Computed values

Task: estimate the r²SCAN+rVV10 result for Zr₁₂CsSi₁₂Te₈Se₄I (Cmmm, orthorhombic).
Answer: area-weighted mean surface energy from the Wulff construction 0.41 J/m^2, percentage area of the main crystallographic form in the equilibrium habit 78 %, flatness of the equilibrium crystal shape 7.19, elongation ratio of the Wulff shape 1.01, equilibrium morphology sphericity 0.52 and energy of formation of a 5 nm nanocrystal -0.913 eV/atom

Q: What does DFT-r2SCAN give for Bi₈Pb₄TlNi₄ (Pm, monoclinic)?
A: The magnetic moment per atom is 0.00 μ_B/atom.

Task: estimate the r²SCAN+rVV10 result for CdSiP₂ (I4̄2d, tetragonal).
Answer: calculated band-gap energy 1.53 eV
Experimentally, CdSiP2 (I-42d) has a band gap of 2.2 eV.

Task: estimate the DFT-r2SCAN result for Zr₈CN₂ (C2/m, monoclinic).
Answer: magnetic moment per atom 0.00 μ_B/atom

Task: estimate the r²SCAN+rVV10 result for Ta3MoS8 (Ama2).
Answer: calculated band-gap energy 0.00 eV

Q: What does PET-OMat, by classical dynamics at 300 K give for Fe₂Mg₇O₉ (Fm3̄m, cubic) (temperature: 1600)?
A: The linear expansion coefficient α at room temperature from uMLIP molecular dynamics is 16.6 ppm/°C.

Q: What does DFT-r2SCAN give for Au₄Pt₂₃Mg₇ (Cmmm, orthorhombic)?
A: The heat of formation is -0.50 eV/atom.

Task: estimate the r²SCAN+U result for triclinic VFeO₄ (P1̄, triclinic).
Answer: volume expansion upon Li insertion -0.3 %, V_avg for Li intercalation 2.86 V, energy above competing phases after full Li insertion 25 meV/atom, lithium atoms accommodated per host formula unit 0.33 and average binding energy E_b of Li inserted into the lattice voids 2.86 eV